Calculated properties

crystal & space group & system & theory & d(B–N) of the most stretched bond at shear strain γ = 0% [Å] & d(B–N) of the most stretched bond at shear strain γ = 1.4% [Å] & d(B–N) of the most stretched bond at shear strain γ = 3.5% [Å] & d(B–N) of the most stretched bond at shear strain γ = 7% [Å] & d(B–N) of the most stretched bond at shear strain γ = 10.5% [Å] & d(B–N) of the most stretched bond at shear strain γ = 14% [Å] \\
\hline
BN & F$\bar{4}$3m & sheared along [1$\bar{1}$0] on (111), cell otherwise free to relax & r2SCAN & 1.563 & 1.563 & 1.565 & 1.569 & 1.576 & 1.585 \\